First-principles data

Crystal  Space group  System  Method  Remark  Result
the gas-phase dissociation ZnH(NH2)⁻ → Zn(NH2) + H⁻  -  -  ωB97M-V//ωB97X-D3(BJ)  not checked against measurements; more diffuse functions might bind the anion more; the ion is at best metastable  dissociation energy at 0 K 2.33 eV
monoclinic HfO2  P21/c  W on Hf's site, in its lowest form at each charge  HSE06  not checked against measurements  relaxation volume ΔV_rel of the +2 charge state, Fermi energy at the valence band edge -4.7 Å³; relaxation volume ΔV_rel of the +2 charge state, Fermi energy at the conduction band edge -4.6 Å³; ∂E^f/∂ε_biax, (001) plane, tensile ε > 0, q = +2, E_F = VBM 161 meV/%; dE^f/dε under [100] uniaxial tension, charge state +2, E_F = E_V 103 meV/%
Cp/Cu(111)  -  1.41 nm² cell  rev-vdW-DF2  -  electron work function at a surface coverage of 2.8 nm⁻² 3.99 eV; average net Bader charge on each adsorbate at 2.8 nm^-2 -0.36 e; electron work function at a surface coverage of 3.5 nm⁻² 4.16 eV; average net Bader charge on each adsorbate at 3.5 nm^-2 -0.36 e; electron work function at a surface coverage of 4.3 nm⁻² 4.61 eV; average net Bader charge on each adsorbate at 4.3 nm^-2 -0.34 e
copper dialuminide  I4/mcm  Cl_i, under 1 bar of Cl2, if no compound forms  r²SCAN  not checked against measurements  log10 of the equilibrium concentration of dissolved Cl in atoms per host atom at 100 °C -21.5; log10 of the equilibrium concentration of dissolved Cl in atoms per host atom at 400 °C -14.1; log10 of the equilibrium concentration of dissolved Cl in atoms per host atom at 800 °C -10.6
the gas-phase dissociative electron attachment e⁻ + HfCpBr2 → HfBr2 + Cp⁻  -  -  ωB97M-V//ωB97X-D3(BJ)  not checked against measurements; spin-contaminated  thermodynamic threshold energy at 0 K 2.82 eV
pristine (100) surface of TiN  -  dicarbonyl(methylcyclopentadienyl)(nitrosyl)molybdenum adsorbed on a full inhibitor layer of acetylacetone (enol) (bound by Hacac → C5H7O2* + ½ H2; 3.4 per nm²), 1.78 nm² cell  transition-state theory on optB88-vdW//r²SCAN+rVV10  not checked against measurements; its electronic state is in doubt; with estimated vibrations  log10 of the rate coefficient for molecular desorption in s⁻¹ at 150 °C 11.2; log10 of the rate coefficient for molecular desorption in s⁻¹ at 250 °C 12.5
adsorbate-free cubic-phase TaN(100) with structural distortion  -  F atom (bonded to Ta of the surface; F-surface Ta 1.91 Å; one of 3 alike) of reacted hexafluorobutadiene (split into C4F2 (on N and Ta) and 4 × F (on Ta)), coverage 0.65 per nm²  r²SCAN+rVV10  the thin slab distorts; the surface is metastable, as it has a lower form; other products may be lower  height along the surface normal, measured from the adsorbate-free slab's topmost heavy atom 1.4 Å
Al(CH3CH(CH2)CH3)(CH3)/Al3Ta(110) (Al-terminated)  -  -  rev-vdW-DF2  -  shortest Al-Al bond length at the adsorbate/surface interface 2.61 Å; shortest Al–Ta bond length between adsorbate and surface 2.69 Å; shortest C–Al bond length between adsorbate and surface 2.21 Å; maximum Al–C bond distance in the adsorbate 2.20 Å; C–C bond length in the adsorbate 1.53 Å
Sr-site-substituted SrTiO3 in the perovskite structure (3 Ba per 4 f.u.)  -  lowest arrangement found, (110) film at 0% biaxial strain, space group Pm, pseudocubic axes a ≤ b  r²SCAN+rVV10  this method missed its lab check; for one orientation of the dopants; the cell is polar, so this may be a frozen ferroelectric's response; r2SCAN+rVV10 missed a lab check of how strain shifts anatase's soft mode; omits the quantum motion that keeps real SrTiO3 non-polar  soft-mode frequency along the a axis 167 cm^-1; frequency of the soft mode polarized along b 167 cm^-1; frequency of the soft mode polarized along c 169 cm^-1; soft-mode dielectric strength normalised to the sum over all polar phonons (E ∥ a) 0.22; Δε_soft/ε_ion along b 0.22; proportion of the ionic dielectric response along c arising from the soft phonon 0.29
N_O in a-InGaZnO4 (cooling rate 3 K/ps)  -  at an O site originally bonded to In at 2.06 Å, In at 2.09 Å, In at 2.10 Å  HISS  a learned potential made the glass; not checked against measurements, and a related check on crystals missed; a single hole may be bound too weakly; one site in one model  correlation energy U including structural relaxation 1.21 eV
bare Au(111) surface  -  ordered monolayer of the phosphonic acid C8H19O3P (R-PO(OH)2 → RPO3H* + ½ H2, R = octyl)  r²SCAN+rVV10 on rev-vdW-DF2 geometries  this kind of calculation missed its lab check; without the herringbone reconstruction  packing density with the lowest energy per molecule among 3.43, 3.92 and 4.58 4.58 molecules/nm²
the gas-phase dissociative ionization e⁻ + BH3(SMe2) → BH2(SMe2) + H⁺ + 2 e⁻  -  -  ωB97M-V//ωB97X-D3(BJ)  not checked against measurements  thermodynamic threshold energy at 0 K 17.50 eV
La3Pt2  R-3  r2SCAN structure  GGA-PBEsol  -  specific Sharvin conductance, (0001) plane 0.285 ×10¹⁵ S/m²; specific Sharvin conductance, (10-10) plane 0.278 ×10¹⁵ S/m²; specific Sharvin conductance, (11-20) plane 0.279 ×10¹⁵ S/m²; specific Sharvin conductance, (10-11) plane 0.277 ×10¹⁵ S/m²
dissociative electron attachment to gas-phase SiH3(NH2) producing SiH3⁻ and NH2  -  -  ωB97M-V//ωB97X-D3(BJ)  not checked against measurements  thermodynamic threshold energy at 0 K 2.95 eV
V_O near the interface of Al2O3 with cation-terminated In0.5Ga0.5As(001)  -  0.8 Å into the amorphous Al2O3 from interface 2, the lower cation-terminated (001) face of In0.5Ga0.5As against Al2O3, at a site bonded to 1 Al + 1 Ga + 1 In  HSE06  one site in one model; one charge is only metastable; includes a wider rearrangement of the stack; this method missed its lab check  defect transition level above the valence band of In0.5Ga0.5As for charge -1 → -2, without lattice relaxation after the transition 1.34 eV; reorganization energy in the final charge state, q = -1 → -2 0.36 eV; defect transition level above the valence band of In0.5Ga0.5As for charge -2 → -1, without lattice relaxation after the transition 0.59 eV; reorganization energy in the final charge state, q = -2 → -1 0.39 eV; 1D configuration coordinate offset ΔQ, charge states -1/-2 3.9 amu^½ Å
wurtzite GaN alloyed with Zn and W at 12.5% and 4.17% of the cation sites, respectively  -  stress-free, one quasi-random Ga40Zn6W2N48 cell  GGA-PBEsol  not checked against measurements  k_t² 1.5 %
additional molybdenum atom in the amorphous Al2O3 matrix  -  charge +1, Fermi level at mid-gap, mean over cells' lowest sites  r²SCAN  not checked against measurements; a learned potential made the glass; the glass settled further in some cells  solution energy with bulk molybdenum as the reference state 3.75 eV; insertion energy relative to an isolated Mo atom -1.86 eV
pre-reaction complex for the gas-phase abstraction reaction MoOCl3 + SiH3 → MoOCl2 + SiH3Cl  -  triplet  ωB97X-D3(BJ)  -  entropy minus the summed entropies of the isolated reactants, all at 1 bar and 298 K -141.6 J/(mol K); bond length d_Mo–Si of the additional bond between the two reacting species 3.10 Å; Mayer bond order of the extra molybdenum–silicon bond connecting the two reactant fragments 0.29; Σq_Hirshfeld (atoms of reactant 1) -0.01 e; N_α − N_β on the first reactant fragment 1.33
gas-phase DEA reaction BOCl2 + e⁻ → BOCl + Cl⁻  -  -  CCSD(T)//ωB97X-D3(BJ)  not checked against measurements  thermodynamic threshold energy at 0 K -2.56 eV
amorphous oxide with a metal composition of In:Ga:Zn = 4:1:1  -  In atom (with a share of the trapped electrons; neighbours O at 2.15, 2.18, 2.19 and 2.28 Å; nearest metal In at 2.81 Å; 3.21 Å from the defect) at interstitial H (charge -1; as a hydroxyl; nearest metals Ga at 2.3 Å, In at 2.4 Å, In at 2.6 Å, Zn at 2.7 Å and In at 2.7 Å)  r²SCAN ΔSCF  not checked against measurements; a learned potential made the glass; metals trap two of the electrons, and in HSE06 such forms are almost never as stable as charge +1; without the cell's charged background, about 0.2 eV higher per unit of positive charge  In 3d chemical shift in binding energy, referenced to the average of all In sites in the defect-free film -0.27 eV
aqueous reaction of water with Si(NH2)2F-NHSiH3 (a model cluster for silicon nitride) that breaks the Si–N bond with the help of H2PO4⁻  -  3 further explicit waters, etchant at 1 mol/L, associative path  ωB97M-V/C-PCM//B3LYP-D4  this method missed its lab check  ΔG_IM4 relative to the sum of the isolated reactants (adduct, T = 25 °C) -16.6 kJ/mol; Gibbs energy of the fifth transition state relative to the separated reactants (Si-O forms, 25 °C) 3.6 kJ/mol; ΔG(INT5, adduct) at 25 °C relative to separated reactants -3.6 kJ/mol; G_rel of intermediate 6 (adduct, 25 °C, zero at isolated reactants) -37.6 kJ/mol; Gibbs energy of the seventh transition state relative to the separated reactants (H transfer, 25 °C) -16.9 kJ/mol; relative Gibbs energy of adduct IM7 at 25 °C (separated reactants = 0) -25.3 kJ/mol
loss of one H atom from adsorbed CH3CHCH3 to the surface, forming CH3CCH3* and H*, on Si-terminated NiSi2(111)  -  -  rev-vdW-DF2  this method missed its lab check  E_a from the adsorbed reactant 1.78 eV
Mg2Cu  Fddd  r2SCAN structure, axes a < b < c  LAK + Boltzmann transport with a constant mean free path  not checked against measurements  Δρ_⊥/ρ_0 (orbital, averaged over three axes, Bλ = 100 T·nm) 4.1 %; Δρ_⊥/ρ_0 (orbital, averaged over three axes, Bλ = 1000 T·nm) 87 %; orbital Δρ/ρ (B ∥ I, three-axis average, Bℓ = 100 T nm) 2.0 %; orbital Δρ/ρ (B ∥ I, three-axis average, Bℓ = 1000 T nm) 31 %
silicon carbide  P63mc  (3,1) single Shockley-type stacking fault on (0001), 4H polytype, Zhdanov numbers counted towards the Si face, under 2% tensile biaxial strain in the plane, repeated every 50 Å  TASK on r²SCAN geometries  not checked against measurements  theoretical E_g without the fault 2.920 eV
substitutional N at an inner S site in a freestanding TiS3 monolayer  -  -  HSE06  not checked against measurements  E_f (q = 0) relative to N2 gas and α-S 2.64 eV
surface reaction HCl_ad → Cl_ad + H_ad on Mo(110) in the presence of 10.7 preadsorbed O per nm²  -  1.12 nm² cell  RPBE//rev-vdW-DF2  not checked against measurements; an adsorbed state may be short-lived; the layer rearranges into a lower form than its reference; the layer has a lower arrangement that the search missed  ΔE of reaction with adsorbates at infinite separation -1.38 eV
O vacancy in the near-interface region of SiO2 on strained Si0.75Ge0.25(110) (matched to Si)  -  2.6 Å into the amorphous SiO2 from interface 2, at a site bonded to 2 Si, Fermi level at the VBM of Si0.75Ge0.25, against O2 molecules  HSE06  one site in one model; not checked against measurements  formation energy, charge state 0 5.03 eV
isolated Rb⁰–Hg⁰ atom pair  -  lowest electronic state found, head-on collision, by centre-of-mass energy  scalar-relativistic ωB97M-V  not checked against measurements  minimum approach distance at an energy of 1 eV 2.682 Å; minimum approach distance at an energy of 3 eV 2.309 Å; minimum approach distance at an energy of 10 eV 1.885 Å; minimum approach distance at an energy of 30 eV 1.548 Å; minimum approach distance at an energy of 100 eV 1.226 Å; minimum approach distance at an energy of 300 eV 0.969 Å
freestanding Hf0.5Zr0.5O2 membrane with (110) faces and 3 cation layers, derived from the tetragonal P42/nmc polymorph  -  indexed on a 3.6 × 3.6 × 5.2 Å cell, Hf and Zr in alternate planes, bare  r²SCAN+rVV10  this method missed its lab check; the film left that phase as it relaxed, and what it became depends on the search  Δd_1,2/d_bulk (cation layers counted from the surface, average of both surfaces) 7.3 %
aqueous cleavage of the Si-O bond of Si(OCH3)2(CH2OC(O)(CH2CH2CH3))-OCH3 by acid hydrolysis with H3O⁺  -  3 further explicit waters, etchant at 1 mol/L, associative path  ωB97M-V/SMD//B3LYP-D4  this method missed its lab check; probably too high, as the hydronium must stay beside the bond  Gibbs free energy barrier at 25 °C (largest rise from the reactants or any preceding minimum) 66.6 kJ/mol; common logarithm of the transition-state theory (TST) rate per bond per second in 1 molar etchant at 25 °C 1.1; dilute-limit log k at 25 °C (k = second-order Eyring rate constant per bond in M⁻¹ s⁻¹) 1.1
clean W(110) surface  -  reaction [C2H5O]* + HfCl4 → Cl* + [C2H5O]HfCl3 at a full inhibitor layer of ethanol (bound by EtOH → C2H5O* + ½ H2; 6.7 per nm²), less one molecule per cell,, 1.48 nm² cell, gas at 10 Pa  transition-state theory on optB88-vdW//r²SCAN+rVV10  not checked against measurements; from a constrained structure, not a true saddle; the reference layer relaxed to a lower form; the separated products may be too high; the top may be a constrained point on the way into the layer; with estimated vibrations  log10(net TOF / s⁻¹) at 150 °C, without competing reactions -9.3; log10(net TOF / s⁻¹) at 250 °C, without competing reactions -7.7; log10(net TOF / s⁻¹) at 350 °C, without competing reactions -6.5
amorphous SiO2 surface with an OH density of 4.1 nm⁻²  -  reaction O-H* + SiMe3(NHSiMe3) → O-SiMe3* + SiMe3(NH2) (first ligand exchange), 1.45 nm² cell  ωB97M-V//r²SCAN+rVV10 with a CCSD(T) cluster correction  r2SCAN+rVV10 missed its lab check on barriers; one patch of a glass that a learned potential made  energy barrier measured from an intermediate 0.53 eV; relative energy of the transition state (zero = separated reactants) -0.54 eV; reverse barrier from the adsorbed products 0.95 eV; E_a,overall incl. desorption (largest energy increase from any state to a later one) 0.69 eV